First-principles data

r2SCAN run on Ag2Pd3Y2 (C2/m) finished: Drude plasma energy ħΩ_p = 4.46 eV, RMS Fermi velocity = 5.63 ×10⁵ m/s, ρλ = 14.8 ×10⁻¹⁶ Ω m², smallest principal plasma frequency = 3.91 eV, plasma frequency along the direction where it is highest = 5.05 eV, ρλ along the most favorable axis = 11.8 ×10⁻¹⁶ Ω m²
r2SCAN run on Ag2HfNa2Se4 (C2/m) finished: average electron effective mass = 0.53 m₀
HSE06 run on C24H26N4O14 (P-1) finished: computed energy band gap = 3.6 eV
r2SCAN run on PrMg12 (I4/mmm) finished: spectral extent of optical hyperbolicity = 0.00 eV, average interband ε₂ between 800 and 2500 nm = 59